Calculated properties

crystal & space group & method & remark & energy of mixing ΔE$_{mix}$ (reference states: ScNi$_{4}$Au and ScPt$_{4}$Au, both in space group F$\bar{4}$3m) [meV per atom] \\
\hline
ScNiPt$_{3}$Au & R3m & r²SCAN & doubtful: the cell and its end members may not have kept one structure & -64.00 \\